DFT results

Within HSE06 on r²SCAN geometries, a hydroxyl's H at an O vacancy holding two H (charge +2) in amorphous InGaZnO4 of low density (5.24 g/cm³) (remark: such values missed their lab check, which had only other elements; a learned potential made the glass; some sites include a lasting rearrangement of the glass) is found to have a ²H C_Q magnitude (mean of 8 sites) of 0.264 MHz, a magnitude of the ²H NQCC C_Q, lowest of 8 sites of 0.181 MHz, an unsigned quadrupolar coupling C_Q of the ²H nucleus, greatest value among 8 sites of 0.312 MHz and a 1σ scatter of absolute ²H C_Q values over 8 sites of 0.046 MHz.
Within LAK on r²SCAN geometries, a hydroxyl's H at interstitial H (charge +1) in non-crystalline In–Ga–Zn oxide with [In]:[Ga]:[Zn] = 4:2:3 (remark: such values missed their lab check, which had only other elements; a learned potential made the glass; some sites aren't minima in HSE06; some sites include a lasting rearrangement of the glass) is found to have a ²H C_Q magnitude (mean of 23 sites) of 0.227 MHz, a magnitude of the ²H NQCC C_Q, lowest of 23 sites of 0.130 MHz, an unsigned quadrupolar coupling C_Q of the ²H nucleus, greatest value among 23 sites of 0.301 MHz, a 1σ scatter of absolute ²H C_Q values over 23 sites of 0.050 MHz, an unsigned quadrupolar coupling C_Q of the ²H nucleus, average of the 6 sites where its oxygen atom has bonds to 2 In and 1 Zn of 0.205 MHz and a size of the quadrupole coupling C_Q of ²H (mean over the 3 sites where its O is bonded to 3 In) of 0.252 MHz.